Simulation summary

| Compound | System | Method | Remark | Core-level As 3d binding-energy shift (relative to the mean line inside the In0.5Ga0.5As without the defect) [eV] |
|---|---|---|---|---|
| Al₂O₃/As-terminated In₀.₅Ga₀.₅As(001) | As atom (bonded to 1 As at 2.49 Å, 1 Ga at 2.53 Å and 2 In at 2.67 Å; 2.4 Å from the defect's centre; 6.9 Å into the In0.5Ga0.5As from the interface) at a Ga vacancy (charge +1; 8.4 Å into the In0.5Ga0.5As from the interface) in a stack | HSE06 ΔSCF | atoms' shifts narrowly missed their lab check; one small model of the interface; the alloy is an ordered stand-in; atoms move off their sites | 0.57 |